GeNO2 (space group Pm), As substituting for Ge (site 2 of 2), 1 in 8
functional: rVV10
total spin moment ms of the cell: 1 Bohr magnetons
largest atomic spin magnetic moment: 0.182 Bohr magnetons

scheelite-type BaWO4 (space group I41/a), Gd substituting for W, 1 in 4
functional: r2SCAN+SOC
total spin moment ms of the cell: 3.977 Bohr magnetons
largest atomic spin magnetic moment: 6.686 Bohr magnetons
magnitude of the largest atomic orbital magnetic moment: 0.018 Bohr magnetons

InGa₅N₃As₃ (space group #156), silicon dopant on a nitrogen site (Si_N) (site 1 of 3), 1/12 substitution
functional: LDA
remark: doubtful: the moment doesn't fit the electron count, so bands are partly filled on this k-mesh
total spin moment ms of the cell: 0.736 Bohr magnetons
largest atomic spin magnetic moment: 0.052 Bohr magnetons

tetragonal strontium molybdate, cobalt dopant on a molybdenum site (Co_Mo), 25% Co-doped
functional: r²SCAN
total spin moment ms of the cell: 3 Bohr magnetons
largest atomic spin magnetic moment: 1.656 Bohr magnetons

3R-copper aluminum oxide, iron dopant on an aluminum site (Fe_Al), 1/16 substitution
functional: r²SCAN
total spin moment ms of the cell: 5 Bohr magnetons
largest atomic spin magnetic moment: 4.000 Bohr magnetons

Si₂CN₄ (space group #41), nickel dopant on a silicon site (Ni_Si), 25% Ni-doped
functional: MS1
remark: doubtful: the moment doesn't fit the electron count, so bands are partly filled on this k-mesh
total spin moment ms of the cell: 3.124 Bohr magnetons
largest atomic spin magnetic moment: 1.772 Bohr magnetons

Pd₂GeO₆, nitrogen dopant on an oxygen site (N_O) (next to 2 Ge and 1 Pd) in a sheet, 1/30 substitution
functional: r²SCAN
total spin moment ms of the cell: 1 Bohr magnetons
largest atomic spin magnetic moment: 0.664 Bohr magnetons

VZn7 (space group Fm-3m), neutral Zn-on-V antisite, 32-atom cell
functional: r2SCAN+D3(BJ)-ATM
remark: doubtful
total spin moment ms of the cell: 4.975 Bohr magnetons

beta-indium monoselenide, molybdenum dopant on a selenium site (Mo_Se), 1/16 substitution
functional: LDA
total spin moment ms of the cell: 0.000 Bohr magnetons
largest atomic spin magnetic moment: 0.000 Bohr magnetons

K₃H₂GeNO₃ (space group #2), antimony dopant on a germanium site (Sb_Ge), 1/4 substitution
functional: PBEsol
total spin moment ms of the cell: 1 Bohr magnetons
largest atomic spin magnetic moment: 0.201 Bohr magnetons

BaCo₂S₃ (barium cobalt sulfide) (space group #63), selenium dopant on a sulfur site (Se_S) (4-fold site), 1/12 substitution
functional: HSE03
total spin moment ms of the cell: 23.95 Bohr magnetons
largest atomic spin magnetic moment: 2.459 Bohr magnetons

InGa₅AlAs₇ (indium gallium aluminum arsenide) (space group #160), neutral gallium monovacancy (V_Ga) (site 1 of 5), 42-atom supercell
functional: AM05
remark: doubtful
total spin moment ms of the cell: 0.952 Bohr magnetons

thortveitite (scandium disilicate) (space group #12), lead dopant on a scandium site (Pb_Sc), 1/6 substitution
functional: r²SCAN
total spin moment ms of the cell: 0.999 Bohr magnetons
largest atomic spin magnetic moment: 0.266 Bohr magnetons

Rb₂AgCuBr₄Cl₂ (space group #139), oxygen dopant on a chlorine site (O_Cl), 1/8 substitution
functional: HSE06
remark: doubtful
total spin moment ms of the cell: 1.002 Bohr magnetons

Cs₂ZnSi (cesium zinc silicide) (space group #63), neutral cesium monovacancy (V_Cs), 32-atom supercell
functional: LDA
remark: doubtful: the moment doesn't fit the electron count, so bands are partly filled on this k-mesh
total spin moment ms of the cell: 0.647 Bohr magnetons
largest atomic spin magnetic moment: 0.107 Bohr magnetons

SnGe₅Si₈ (space group #8), neutral silicon monovacancy (V_Si) (site 4 of 8), 42-atom supercell
functional: r²SCAN
remark: doubtful: the moment doesn't fit the electron count, so bands are partly filled on this k-mesh
total spin moment ms of the cell: 0.771 Bohr magnetons
largest atomic spin magnetic moment: 0.240 Bohr magnetons

magnesium orthosilicate (space group #164), molybdenum dopant on a silicon site (Mo_Si), 1/6 substitution
functional: PBEsol+U
total spin moment ms of the cell: 2.001 Bohr magnetons
largest atomic spin magnetic moment: 1.740 Bohr magnetons

CaGe2O5 (space group Pbam), Mn substituting for Ca, 1 in 4
functional: EV93
total spin moment ms of the cell: 5 Bohr magnetons
largest atomic spin magnetic moment: 4.562 Bohr magnetons

Cu2CrS4, neutral Cu-on-S antisite in a sheet, 28-atom cell
functional: N12-SX
total spin moment ms of the cell: 1 Bohr magnetons
largest atomic spin magnetic moment: 0.862 Bohr magnetons

H2MnAsO5 (space group C2/c), neutral As-on-Mn antisite, 36-atom cell
functional: LDA
remark: not the ground state
total spin moment ms of the cell: 12 Bohr magnetons
largest atomic spin magnetic moment: 3.529 Bohr magnetons

Ca₂PbI₆ (calcium lead iodide) (space group #162), neutral calcium monovacancy (V_Ca), 27-atom supercell
functional: rVV10
remark: doubtful
total spin moment ms of the cell: 0.361 Bohr magnetons
largest atomic spin magnetic moment: 0.042 Bohr magnetons

ScSb₃Se₄Te₂, cadmium dopant on an antimony site (Cd_Sb) (site 3 of 3) in a sheet, 1/6 substitution
functional: HSE06
remark: doubtful: the k-mesh, or the interpolation on it, may be too coarse
total spin moment ms of the cell: 0.500 Bohr magnetons
largest atomic spin magnetic moment: 0.045 Bohr magnetons

CuZnF₅ (copper zinc fluoride) (space group #15), neutral fluorine monovacancy (V_F) (site 3 of 3), 28-atom supercell
functional: HLE16
remark: not the ground state
total spin moment ms of the cell: 7.002 Bohr magnetons
largest atomic spin magnetic moment: 0.873 Bohr magnetons

cubic magnesium peroxide, boron dopant on an oxygen site (B_O), 3.12% B-doped
functional: r²SCAN
total spin moment ms of the cell: 1 Bohr magnetons
largest atomic spin magnetic moment: 0.141 Bohr magnetons

zircon-type bismuth vanadate, silicon dopant on a bismuth site (Si_Bi), 1/6 substitution
functional: r²SCAN
total spin moment ms of the cell: 1 Bohr magnetons
largest atomic spin magnetic moment: 0.924 Bohr magnetons

tavorite-type LiCoSO₄F, neutral fluorine monovacancy (V_F), 32-atom supercell
functional: EV93
total spin moment ms of the cell: 11 Bohr magnetons
largest atomic spin magnetic moment: 2.631 Bohr magnetons

NaNiAsO₄ (space group #2), neutral oxygen self-interstitial (Oᵢ), 42-atom supercell
functional: r²SCAN
total spin moment ms of the cell: 12 Bohr magnetons
largest atomic spin magnetic moment: 1.692 Bohr magnetons

Ga₅Al₂Sb₇ (gallium aluminum antimonide) (space group #160), neutral gallium monovacancy (V_Ga) (site 4 of 5), 42-atom supercell
functional: r²SCAN
remark: doubtful
total spin moment ms of the cell: 1 Bohr magnetons

rhombohedral double perovskite Ba₂BiTaO₆, lanthanum dopant on a tantalum site (La_Ta), 1/4 substitution
functional: r²SCAN
remark: doubtful
total spin moment ms of the cell: 2 Bohr magnetons

ZrTi3O8 (space group P-4m2), neutral Ti interstitial, 48-atom cell
functional: optPBE-vdW
remark: doubtful: the moment doesn't fit the electron count, so bands are partly filled on this k-mesh
total spin moment ms of the cell: 1.241 Bohr magnetons
largest atomic spin magnetic moment: 0.212 Bohr magnetons

MgZn7SSe7 (space group Cm), Cu substituting for Zn (site 5 of 5), 14.3% Cu
functional: r2SCAN+rVV10
remark: doubtful
total spin moment ms of the cell: 0.497 Bohr magnetons
largest atomic spin magnetic moment: 0.182 Bohr magnetons

VBr2I (space group Cmcm), Cl substituting for Br, 1 in 16
functional: HISS
total spin moment ms of the cell: 16 Bohr magnetons
largest atomic spin magnetic moment: 1.942 Bohr magnetons